DFT results

wurtzite GaN [#186], Ga-site Mn complexed with Ga-site Sn, charge 0, spin 5/2, about C1 symmetry, nucleus: Ga with 4 N at 1.90 to 1.98 Å, 3.23 Å from the atom with the most spin, the lower in isotropic coupling's size of 2 such by PBEsol on HSE06 geometries → quadrupole coupling eQVzz/h of ⁶⁹Ga 15.1 MHz, net spin on the atom (in its Voronoi cell) 0.012 electrons
β-Ga2O3 [C2/m], Ag on Ga's site, charge 0, spin 1, on the Ga site with 6 O at a mean 2.00 Å, about Cs symmetry, nucleus: Ga with 4 O at 1.83 to 1.86 Å, 3.36 Å from the atom with the most spin, mean of 2 alike by DFT-HSE06 → quadrupole coupling eQVzz/h of ⁶⁹Ga 13.0 MHz, field-gradient asymmetry η 0.73, net spin on the atom (in its Voronoi cell) 0.001 electrons, net s spin on the atom (in its PAW sphere) -0.001 electrons, net p spin on the atom (in its PAW sphere) -0.001 electrons, net d spin on the atom (in its PAW sphere) 0.003 electrons